| Crystal | Symmetry | System | Theory | Remark | Result |
|---|---|---|---|---|---|
| Hf₂Si₂O₅N₂ in the amorphous state | - | reaction Hf-N + H2O → Hf-OH + H-N of one molecule with one Hf-N bond, at one 2.12 Å bond picked as typical, with the attacked Hf bonded to 3 O and 2 N, and the leaving N to 1 Si and 2 Hf at angles of 99° and 135° to the bond, in the product | r²SCAN+rVV10 | a learned potential made the glass; other bonds change too; the attacked bond doesn't fully break | Bader charge on the attacked Hf atom 2.58 e; Bader charge q(N) of the leaving atom -1.75 e; net atomic charge of the molecule's O from Bader analysis -1.31 e; q_Bader(transferred H) 0.39 e |
| uncovered (0001) face of ruthenium | - | surface Ru atom (bonded to H and 9 Ru; level with the adsorbate-free surface's top heavy atom; one of 2 alike) beside intact adsorbed SiMe3(NHSiMe3), coverage = 0.99/nm2 | PBEsol ΔSCF on r²SCAN+rVV10 geometries | its lab check passed, but had no case like this; at best metastable, as a reacted form is lower | Ru 3d5/2 binding energy (referenced to the Fermi level, calibrated to one measured line) 279.73 eV; Ru 3d5/2 chemical shift referenced to the substrate's own Ru 3d5/2 line -0.26 eV |
| gaseous Te(tBu)2 | - | name: bis(tert-butyl)tellurium | ωB97X-D3(BJ) | - | zero-point energy correction 6.666 eV |
| 4-formula-unit SrTiO₃ perovskite supercell with 1 Hf substituted for Ti | - | (111) film at 0% biaxial strain, space group P1, pseudocubic axes a ≤ b ≤ c, single domain at 0 K and fixed strain | GGA-PBEsol | the same calculation in r2SCAN+rVV10 missed its lab check; for one orientation of the dopants; seems to include a switch that may be irreversible; the cell is polar, so this may be a frozen ferroelectric's response; r2SCAN+rVV10 missed a lab check of how strain shifts anatase's soft mode; omits the quantum motion that keeps real SrTiO3 non-polar | induced polarization along the film normal at E = 1 MV/cm (softer bias polarity) 23.73 μC/cm²; stored energy density at an out-of-plane field of 1 MV/cm in the softer direction 6.66 J/cm³ |
| vacuum-separated ZrO₂ (100) slab containing 6 cation planes and constructed from the non-centrosymmetric orthorhombic structure (space group Pca2_1) | - | polar along c, each face carrying 2 HF per 26 Å² surface cell | r²SCAN+rVV10 | not checked against measurements | cation interlayer distance d_1,2, counted from the surface and averaged over the two sides of the slab 2.646 Å; cation interlayer distance d_2,3, counted from the surface and averaged over the two sides of the slab 2.636 Å; cation interlayer distance d_3,4, counted from the surface and averaged over the two sides of the slab 2.636 Å |
| silanol-terminated SiO₂ (α-cristobalite, (101) face) with 4.9 single ≡Si–OH sites per nm² | - | surface O atom (bonded to H and Si, and to Hf of the adsorbate; donating an H bond to O; 0.1 Å below the adsorbate-free surface's top heavy atom) beside intact adsorbed HfBr4, coverage = 0.61/nm2 | r²SCAN+rVV10 | - | bond length d(O-H) 0.99 Å; bond length d(O-Si) 1.70 Å; interatomic distance of the O-Hf bond (substrate to adsorbate) 2.26 Å; length of the hydrogen bond donated to oxygen, measured between H and the acceptor 1.95 Å |
| gas-phase ion-pair formation e⁻ + RhMeF2 → RhF2⁻ + CH3⁺ + e⁻ | - | - | r²SCAN-D4//ωB97X-D3(BJ) | not checked against measurements | 0 K thermochemical threshold energy 9.68 eV |
| dinickel silicide(012) surface | Pnma | outer planes as cut: Si/Si/Ni/Ni at depths of 0.0/0.1/0.4/0.5 Å, axes: 5.0 × 3.7 × 7.0 Å | RPBE//rev-vdW-DF2 | not checked against measurements | specific surface energy (at mid-range chemical potentials) 1.71 J/m2 |
| monoclinic tantalum trisulphide | - | crystal structure from r2SCAN, cell edges b, a, c in order of increasing length | r²SCAN+SOC | without dispersion, so weakly bound layers or chains may lie too far apart | resistivity scaling figure of merit ρλ (constant-λ approximation, from orientation-averaged σ) 66.9 ×10⁻¹⁶ Ω m² |
| porous OSG (SiCOH) with CH3/Si = 2/3 (Si₂₇C₁₈O₄₅H₅₄ cell) | - | one Ne atom, at the saddle point of the hop through one cell's limiting aperture, centered 2.89 Å from the closest atom of the undeformed glass, nearest contact Ne–O 2.94 Å | r²SCAN+rVV10 | the glass is a bond-switching model; a lower path may be missing | QTAIM charge of Ne -0.01 e; max. atomic displ. (host atoms) 0.05 Å; distortion energy of the glass matrix 0.00 eV |
| clean TiN(100) surface | - | reaction MoCp2H2 → MoH2(C5H5)* + C5H5* (MoCp2H2 = bis(cyclopentadienyl)dihydridomolybdenum) at a full inhibitor layer of acetylacetone (enol) (bound by Hacac → C5H7O2* + ½ H2; 3.4 per nm²), in-plane cell area 1.78 nm², pressure of the gas 10 Pa | transition-state theory on optB88-vdW//r²SCAN+rVV10 | not checked against measurements; a structure isn't fully relaxed; from a constrained structure, not a true saddle; with estimated vibrations | Arrhenius parameter Ea for the rate constant from the adsorbed state at 250 °C 5.27 eV; log10[k(250 °C)/s⁻¹] for the adsorbed precursor state reacting -38.4; log10 of the reactive uptake coefficient at 250 °C -49.7 |
| gas-phase reaction Ti(OMe)4(NH3) → Ti(OMe)4 + NH3 | - | - | ωB97M-V//PBE0-D3(BJ) | not checked against measurements | BDE_298 42.9 kJ/mol; Gibbs free energy of reaction at 298 K and 1 bar 2 kJ/mol; Gibbs free energy of reaction at 500 K and 1 bar -24 kJ/mol; Gibbs free energy of reaction at 700 K and 1 bar -49 kJ/mol |
| a-InGaZnO (In:Ga:Zn = 3:1:1) | - | Ga atom (neighbours O at 1.85, 1.87 and 1.88 Å; nearest metal In at 3.25 Å; 1.88 Å from the defect) with the most spin in its sphere at an O vacancy (charge +1; the missing O was bonded to 2 In and 1 Ga; nearest metals Ga at 1.9 Å, In at 2.2 Å, In at 2.6 Å, In at 3.5 Å and In at 3.7 Å) | r2SCAN meta-GGA | not checked against measurements; a learned potential made the glass; it may ionize in a larger cell; this method's Ga and In couplings were 30 to 70% too small in two measured radicals; the isotropic part lacks core polarization; this form is never the stable one in HSE06 | isotropic average Tr(A)/3 of the ⁶⁹Ga hyperfine tensor 2261 MHz; principal value of A(⁶⁹Ga) with the smallest magnitude 2211 MHz; principal ⁶⁹Ga hyperfine coupling constant of intermediate magnitude 2213 MHz; largest-magnitude principal value of the ⁶⁹Ga hyperfine tensor 2358 MHz |
| oxygen atom at a regular site near the amorphous HfO₂/amorphous In₂O₃ interface | - | 2.6 Å into the amorphous In2O3 from interface 2, total charge +1, reaction: O-H → H on another O, sought towards the channel's middle | r²SCAN + harmonic transition-state theory | one path at one site in one model; the end differs between HSE06 and r2SCAN; only H's modes are counted; no tunnelling; not checked against measurements | H/D KIE for the reverse step at 125 °C 3.6; H/D KIE for the reverse step at 400 °C 2.3 |
| O vacancy occupied by a single H atom in amorphous In-Ga-Zn-O (In:Ga:Zn = 2:1:2) | - | - | DD-PBE0 | a learned potential made the glass; not checked against measurements; leaves out levels buried in the valence band; some of its traps are shallow in r2SCAN, and may ionise in a larger cell | σ of the occupied KS defect level over sites, charge -1 0.32 eV |
| amorphous Si₃N₄ with surface densities of 4.3 NH₂ and 4.3 NH per nm² | - | reaction N-H* + MoO2Cl2 → N-MoO2Cl* + HCl at a full inhibitor layer of dichlorodimethylsilane (bound by SiMe2Cl2 + H* → SiC2H6Cl* + HCl; 2.6 per nm²), less one molecule per cell,, 1.16 nm² supercell | rev-vdW-DF2//r²SCAN+rVV10 | not checked against measurements; its edge-sharing tetrahedra may be unusually reactive; one patch of a glass that a learned potential made; the slab has a lower form | ΔE, separated reactants → separated products 0.28 eV |
| zinc monosulfide | F4̄3m | undissociated 60° dislocation, Burgers vector 1/2⟨110⟩, line along ⟨110⟩, glide plane (111), core structure: glide set, with a 5/7 ring and a single period, dipole array with cores 19 Å apart | HSE06 on r²SCAN geometries | the same calculation in r2SCAN missed its lab check; depends a little on where the elastic correction puts the line; the structures' cores lie at unlike spacings | core energy relative to the lowest-energy core structure in r2SCAN, average of the S and Zn cores 0.111 eV/Å |
| aqueous reaction H6F2O4Si4 (SMILES F[Si]1(F)O[SiH2]O[SiH2]O[SiH2]O1) + H2O → SiF2(OH)(OSiH2OSiH2OSiH2OH) | - | non-ionized species at 1 mol·L⁻¹ in pure water, solvent not modeled explicitly | r²SCAN-D4/SMD//B3LYP-D4 | checked against only a few measurements | ΔG of reaction (25 °C) 23.1 kJ/mol |
| amorphous indium-gallium oxide (3:1 In:Ga) | - | O atom (bonded to 2 In and 1 Ga; 3.63 Å from the defect) at interstitial H (charge +1; as a hydroxyl; nearest metals In at 2.5 Å, In at 2.7 Å, In at 2.7 Å, In at 2.9 Å and In at 3.0 Å) | LAK on r²SCAN geometries | such values missed their lab check; a learned potential made the glass; includes a lasting rearrangement of the glass | ¹⁷O quadrupolar coupling constant C_Q 5.05 MHz |
| OH/H₂O-terminated GaN(0001), with OH on 3/4 and H₂O on 1/4 of the topmost Ga atoms | - | reaction OH* + BuSH → SBu* + H2O (BuSH = butanethiol), 1.05 nm² supercell | rev-vdW-DF2//r²SCAN+rVV10 | not checked against measurements; other bonds change too; the polar slab has an unscreened field; the slab has a lower form | reaction energy from the separated reactants to the adsorbed products -0.57 eV; ΔE, separated reactants → separated products -0.07 eV; energy required to desorb the gaseous product 0.50 eV |
| HBr/a-HfO₂ (coverage 7.5 nm⁻², clean starting surface) | - | 1.20 nm² surface cell | r²SCAN+rVV10 | a rebuilt layer, which a real surface needn't reach; one patch of a glass that a learned potential made | back-bond scission count per cell 6 |
| cyclo[CCCHCHCHCH]* + O* → cyclo[CCCCHCHCH]* + OH* on Ir(211) | - | - | optB88-vdW//rev-vdW-DF2 | not checked against measurements | ΔE_rxn (species adsorbed separately) 0.14 eV |
| gas-phase dissociative electron attachment e⁻ + Hf(iPr)(OMe)3 → Hf(iPr)(OMe)2⁻ + OCH3 | - | - | B2GP-PLYP-D3(BJ)//ωB97X-D3(BJ) | not checked against measurements | 0 K thermochemical threshold energy 5.08 eV |
| amorphous Al₂O₃ surface with an OH density of 7.2 nm⁻² | - | dicarbonyl(methylcyclopentadienyl)(nitrosyl)molybdenum adsorbed on a full inhibitor layer of aniline (bound by aniline + OH* → C6H6N* + H2O; 4.5 per nm²), less one molecule per cell,, in-plane cell area 1.11 nm², pressure of the gas 10 Pa | transition-state theory on rev-vdW-DF2//r²SCAN+rVV10 | not checked against measurements; one patch of a glass that a learned potential made; the slab has a lower form; with estimated vibrations | log10 of the fractional coverage of physisorbed or chemisorbed intact molecules in equilibrium with the gas at 250 °C, not counting reactions -9.6 |
| polar orthorhombic (Pca21) ZrO2 with N on 3.12% of the anion sites and compensating vacancies on 1.56% of the O sites | - | stress-free, Zr32O61N2 cell | r²SCAN+rVV10 | not checked against measurements | K_VRH 216 GPa; G_VRH 105 GPa |
| interstitial O₂ molecule in a-InGaZnO of composition In:Ga:Zn = 4:1:1 | - | charge q = 0, triplet-state O₂, no bonds from either O to metal cations | r2SCAN meta-GGA | a learned potential made the glass | oxygen–oxygen bond length 1.216 Å; highest harmonic wavenumber of the defect with the host atoms frozen 1496 cm^-1; mean QTAIM charge of those O atoms -0.07 e |
| hafnium(III) nitride | Fm3̄m | Liᵢ diffusion | optB86b-vdW on r²SCAN geometries | not checked against measurements | migration energy for three-dimensional diffusion 1.56 eV; E_sol of Li at the highest saddle point (μ_Li = E_bulk) 6.10 eV |
| diamond cubic elemental silicon | - | interstitial Mg, Td configuration in charge state +2 | RPBE at r²SCAN's lattice | - | mean Mg–Si distance over 4 neighbors of the defect Mg atom in a 64-site cell with one k-point 2.507 Å |
| InGaZnO4 (R3m) with W on 11.1% of the In sites (1.4×10²¹ cm⁻³) | - | crystal with Ga and Zn in separate layers, periodic array of neutral dopants, at the undoped r2SCAN lattice, site symmetry m, no spin-orbit coupling | HSE06 on r²SCAN geometries | not checked against measurements; dopant states pin the Fermi level, so the carrier count is an estimate | W character of the CBM 13 %; Ec(minority spin) − Ec(majority spin) 0.206 eV |
| the aqueous conversion of [Sr(C2H3O2)(H2O)8]⁺ (capped square antiprismatic, singlet, ligand bound by 1 carboxyl O) to [Sr(C2H3O2)(H2O)7]⁺ (dodecahedral, singlet, ligand bound by 1 carboxyl O) | - | balanced by liquid water; ligand, in any protonation state: acetate | ωB97M-V/SMD//B3LYP-D4 with no outer waters | not checked against measurements | change in standard Gibbs free energy at 25 °C -4.8 kJ/mol |
| In₂O₃ in the amorphous state | - | In atom (bonded to 6 O; 3.83 Å from the defect) at interstitial H (charge -1; as H on metal; nearest metals In at 1.9 Å, In at 1.9 Å, In at 2.7 Å, In at 2.7 Å and In at 3.4 Å) | HSE06 on r²SCAN geometries | such values missed their lab check, which had only other elements; a learned potential made the glass; usually not the lowest form at this charge; includes a lasting rearrangement of the glass | C_Q(¹¹⁵In) 258 MHz |
| ZB indium monophosphide | - | substitutional Ga on the P site, spin state with total moment 2 μB for defect charge 0 and 1 μB for defect charge -1 | HSE06 hybrid DFT | the spin is unsure; such energies were too low in their lab check | classical (Franck-Condon) emission energy for radiative electron capture at charge 0 0.27 eV; Franck-Condon photoionization energy for electron release from charge -1 0.80 eV; vertical optical emission energy, defect to valence band, charge -1 before capture 0.55 eV; vertical absorption energy for exciting a valence band electron to the defect at charge 0 1.08 eV |